CCSD(T)//ωB97X-D3(BJ) predicts that the gas-phase ion-pair formation e⁻ + SnH2(OH2) → SnH2⁻ + H2O⁺ + e⁻ (remark: not checked against measurements) has a thermodynamic energy threshold E$_{thr}$ at 0 K of 11.82 eV.
RPA@PBEsol//r²SCAN+rVV10 predicts that Mo(CO)₆ adsorbed on the hydroxylated monoclinic HfO₂ (1̄11) surface (2.3 terminal OH/nm² and 2.3 bridging OH/nm²) (molecular adsorption, coverage 0.76 nm⁻²) (remark: not checked against measurements; a bond of the surface opens) has a binding energy to the surface (negative if bound) of -0.68 eV.
a mean-field microkinetic model on r²SCAN+rVV10//rev-vdW-DF2 (worse than guessing on published processes) predicts that the Ir(EtCp)(COD)/CH$_{3}$CH$_{2}$I/H$_{2}$ thermal ALD process for Ir on Ir(111) (doses: 10 Pa for 2 s then 100 Pa for 10 s then 100 Pa for 10 s, with 5 s purges, cod: 1,5-cyclooctadiene) (remark: this model missed its lab check; the model has no sink for the precursor's carbon, so any that stays limits growth; no sign that the precursor is stable) has a highest temperature of the ALD window, scanned from 50 to 400 °C of 400 °C.
r2SCAN predicts that charge-compensated Fe-doped tetragonal ZrO$_{2}$ (P42/nmc) with Fe on 6.25% of cation sites and vacancies on 1.56% of O sites (stress-free, one quasi-random Zr30Fe2O63 cell) (remark: the same calculation in r2SCAN+rVV10 missed its lab check) has an energy difference from the polar Pca2_1 phase, E − E(Pca2_1) of 9.3 meV per formula unit.
ωB97M-V/SMD//B3LYP-D4 predicts that the intermediate in the aqueous cleavage of the Si-C bond of SiF3-CH3 (a cluster model of a low-k organosilicate) by HF (4 further explicit waters, etchant at 1 mol/L, associative path; at this point: adduct) has a Si-C WBO (bond to leaving group) of 0.79, an IAO charge on the central Si atom of 1.95 e and a partial charge on the leaving carbon from intrinsic atomic orbital analysis of -0.94 e.
rev-vdW-DF2 predicts that the reaction Mo(CH3)F5* → MoF5* + CH3* on Mo(321) (remark: this method missed its lab check; further bonds break past the saddle) has an activation energy from the adsorbed reactant of 0.00 eV.
r²SCAN+rVV10//rev-vdW-DF2 gives the Cl adatom layer on the Si/Ti-terminated TiSi$_{2}$(131) slab (Strukturbericht C54, bulk lattice parameters a < b < c) (1.11 nm² cell) (remark: not checked against measurements; the surface itself rearranges; at best metastable in rev-vdW-DF2; a forced packing, past saturation) a mean formation energy per adsorbate at 11.8 per nm², against Cl$_{2}$(g) of -1.75 eV.
r2SCAN gives interstitial hydrogen near the interface between amorphous HfO$_{2}$ and the underlying amorphous InGa$_{3}$Zn$_{2}$O$_{8}$ (0.9 Å into the amorphous InGa3Zn2O8 from interface 1, bonded to 1 O at charge +1, bonded to 1 O at charge -1) (remark: one site in one model; includes a wider rearrangement of the stack; the H stays a proton, with its electrons on the stack's own atoms; the same calculation in HSE06 missed its lab check) a spacing of the (q/q−1) and (q+1/q) charge transition levels, U_eff = ε(q/q−1) − ε(q+1/q), at q = 0 of -2.24 eV.